Computed values

Compound  Case  Functional  Remark  O K-edge NEXAFS onset shift referenced to the same atom without the defect [eV]  ΔE$_{centroid}$ (O K-edge XAS, relative to the same atom without the defect) [eV]
low-density a-InGaZnO$_{4}$ (ρ = 4.75 g/cm³)  O atom (of a hydroxyl; neighbours In at 2.13 Å (which has 5 O), In at 2.14 Å (6 O); H at 0.965 Å; 0.96 Å from the defect) at interstitial H (charge +1; as a hydroxyl; nearest metals In at 2.6 Å, In at 2.7 Å, Zn at 3.0 Å, Zn at 3.6 Å and Zn at 3.8 Å)  r²SCAN with a full core hole  such values missed their lab check; a learned potential made the glass  1.63  0.72